Task: estimate the r²SCAN-D4//ωB97X-D3(BJ) result for the gas-phase reaction e + HCl → Cl⁺ + H + 2e (remark: not checked against measurements).
Answer: 0 K thermochemical threshold energy 17.38 eV

Task: estimate the r²SCAN-D4//ωB97X-D3(BJ) result for the gas-phase dissociative ionization e⁻ + Si(nPr)Cl2 → Si(nPr)Cl⁺ + Cl + 2 e⁻ (remark: not checked against measurements).
Answer: 0 K thermochemical threshold energy 11.58 eV